| Compound | Symmetry | Method | Unit-cell edge length a [Å] | Unit-cell parameter c [Å] | measured |
|---|---|---|---|---|---|
| CuAl2-type FeGe2 | - | r²SCANh | 5.955 | 4.929 | a = 5.911, c = 4.951 Å (CuAl2 type) |
| tetragonal TiAu2 | I4/mmm, tetragonal | SCAN | 3.417 | 8.437 | a = 3.419 Å |